Simulation summary

cobalt nickel silicide (CoNiSi4) (R-3m), (11-20) face, 3.7 Å film by SevenNet-l3i5 (machine-learned potential) -> surface energy per unit area 1.5 J/m^2
Pt2Pd3 (C2/m), (100) surface, 4.0 Å film by WC -> electron work function 5.2 eV
CaPd3O4 (Pm-3n), F substituting for O, 1 in 16 by SevenNet-l3i5 (machine-learned potential) -> substitution energy -0.5 eV
Mn-Ag-Al compound Mn2AgAl (P4/mmm) by DFT-LDA (remark: not the ground state) -> bulk modulus K 134 GPa
YH3O3 (P63), Ca substituting for Y, 1 in 4 by GGA-PBEsol (remark: doubtful) -> total spin magnetic moment of the cell 0.425 Bohr magnetons, largest local spin magnetic moment μ_spin 0.034 Bohr magnetons
Sn3Si5Ge8 (Pmm2), V substituting for Si (site 3 of 4), 1 in 10 by GGA-PBE (remark: doubtful) -> substitution energy 1.7 eV
1T-SnSSe by r²SCAN (remark: doubtful: it includes the strain energy of another functional's geometry) -> enthalpy of formation -0.4 eV atom⁻¹
hexagonal close-packed Na(0001), 6.2 Å film by r2SCAN+D3(BJ) -> electron work function 3.0 eV [experiment: Na (Im-3m): work function = 2.75 eV (very pure sample)]